LaO(O2) in Cmcm by DFT (r2SCAN) (remark: without LO-TO splitting) => highest Γ-point phonon frequency 1229 cm-1
(110) Sn5SbTe4 surface in I4/mmm, #139 by DFT (r2SCAN) => surface energy per unit area 0.24 J m⁻²
inverse spinel NiFe2O4 in Imma by r2SCAN+U with independent particles and r2SCAN+U's gap, at long wavelengths => IPA birefringence Δn(0) in the static limit 0.083, static refractive index in the independent-particle approximation 2.37; vs experiment: NiFe2O4 (trevorite, Fd-3m): refractive index 2.3 (at 589 nm)
AlAsO4 in I-4, #82 by G0W0 from r2SCAN, with spin-orbit coupling where it matters, at 300 K => valence-band density of states mass from G₀W₀ 31.95 m₀
(100) NiTi2O5 surface in Cmcm, #63 by DFT (r2SCAN) => surface energy per unit area 0.88 J m⁻²
Hf3Re2Au in P4/mmm, #123 by the Boltzmann equation for a metal (r2SCAN, scaled by Ziman's formula, with PBEsol's spin-orbit correction) => Ziman resistivity ρe-ph at T = 77 K (r²SCAN plus SOC correction, if any) 7.32 uOhm cm
eta-Mn3N2 in I4/mmm by DFT (r2SCAN) => theoretical E_gap 0.00 eV
Ba3Co(CN)3 in P63/m, #176 by DFT (r2SCAN) => largest principal value of the r2SCAN BTE lattice thermal conductivity tensor at 300 K 4.18 W/(m·K)